Computed values

With PW91, we obtain for Al incorporated on the Zn sublattice in a sheet of ZnIn<sub>2</sub>S<sub>4</sub> (1-in-4 replacement) a calculated energy gap between occupied and unoccupied states of 0.000 eV.

With r2SCAN+rVV10, we obtain for SnTe [Immm] (under -2% of biaxial strain in the (110) plane) a calculated energy gap between occupied and unoccupied states of 0.000 eV.

Calculations on P incorporated on the S sublattice (site 2 of 4) in a sheet of Sn<sub>3</sub>S<sub>4</sub>Se<sub>2</sub> (1-in-12 replacement) with HSE06 yield a calculated energy gap between occupied and unoccupied states of 0.435 eV and a maximum site-projected spin moment of 0.206 μ_B.

With PBEsol, we obtain for a neutral P-on-Al antisite (site 3 of 6) in Al2PAs [P3m1] (48-atom cell) a calculated energy gap between occupied and unoccupied states of 0.000 eV.

Calculations on Se incorporated on the N sublattice (next to 2 In and 4 Sc) in ordered Sc<sub>0.5</sub>In<sub>0.5</sub>N [P4/mmm, no. 123] (1-in-16 replacement) with LDA yield a calculated energy gap between occupied and unoccupied states of 0.000 eV.

Calculations on a neutral O interstitial in C [Fmmm] (48-atom cell) with r2SCAN+rVV10 yield a calculated energy gap between occupied and unoccupied states of 0.000 eV.

Calculations on Bi incorporated on the Sn sublattice in ordered Sn<sub>0.5</sub>Si<sub>0.5</sub>O<sub>2</sub> [Cmmm, no. 65] (1-in-8 replacement) with PBE0+D3(BJ) yield a calculated energy gap between occupied and unoccupied states of 1.406 eV and a maximum site-projected spin moment of 0.147 μ_B.

Calculations on S incorporated on the N sublattice (site 4 of 6) in In<sub>4</sub>GaAlN<sub>6</sub> [P3m1, no. 156] (1-in-18 replacement) with LDA yield a calculated energy gap between occupied and unoccupied states of 0.000 eV.

Calculations on a neutral H vacancy defect (site 2 of 2) in hexagonal H<sub>4</sub>NF (36-atom host supercell) with HSE06@PBE yield a calculated energy gap between occupied and unoccupied states of 4.314 eV, a cell spin magnetic moment of 1 μ_B and a maximum site-projected spin moment of 0.343 μ_B.

With SCAN, we obtain for a neutral Mo vacancy defect (next to 6 Se) in ordered W<sub>0.5</sub>Mo<sub>0.5</sub>Se<sub>1.5</sub>Te<sub>0.5</sub> [P3m1, no. 156] (36-atom host supercell) (remark: doubtful: the moment doesn't fit the electron count, so bands are partly filled on this k-mesh) a calculated energy gap between occupied and unoccupied states of 0.000 eV.

With HSEsol, we obtain for P incorporated on the S sublattice (site 2 of 2) in 4H-SnS<sub>2</sub> (1-in-16 replacement) a calculated energy gap between occupied and unoccupied states of 0.422 eV and a maximum site-projected spin moment of 0.279 μ_B.

Calculations on the neutral S self-interstitial in ordered Sb<sub>2</sub>S<sub>1.5</sub>Te<sub>1.5</sub> [P-1, no. 2] (30-atom host supercell) with PBEsol yield a calculated energy gap between occupied and unoccupied states of 0.000 eV.